Calculated properties

- Mg5Ag (P-62m): r2SCAN Ag 4d projected DOS at the Fermi level (states/eV per Ag atom) 0.017
- Sr$_{2}$CaIn$_{2}$Bi$_{4}$ (C2/m): r2SCAN+rVV10 real permittivity ε′ at 633 nm 9.0, imaginary part of the dielectric constant at a wavelength of 633 nm 14
- YPd$_{2}$Sn (P2$_{1}$/m): r2SCAN absorption cross section per unit volume of a small sphere in water from 400 to 700 nm 24 μm²/μm³, absorption cross section per unit volume of a small sphere in water from 700 to 1350 nm 6.3 μm²/μm³
- Y$_{3}$CoGa$_{3}$Si$_{2}$ (P-62m): r2SCAN mean Bader effective charge Q$_{B}$ of Y 1.57 e, mean Bader effective charge Q$_{B}$ of Co -0.82 e, mean Bader effective charge Q$_{B}$ of Ga -0.28 e, mean Bader effective charge Q$_{B}$ of Si -1.53 e